bixbyite indium(III) oxide [Ia-3], N_O–Va_In pair, charge 0, spin 1, on the In site with 6 O at a mean 2.19 Å, about C1 symmetry, nucleus: In with 5 O at 2.10 to 2.20 Å and 1 N at 2.54 Å, 2.54 Å from the atom with the most spin by HSE06 => NQCC of ¹¹⁵In 272 MHz, EFG asymmetry (Vxx − Vyy)/Vzz 0.22, net unpaired spin inside the atomic Voronoi polyhedron 0.028 electrons, net s-electron spin within the atom's projector augmented-wave sphere 0.003 electrons, p-orbital spin population in the atom's PAW sphere 0.011 electrons, Nd↑ − Nd↓ in the atom's PAW sphere 0.008 electrons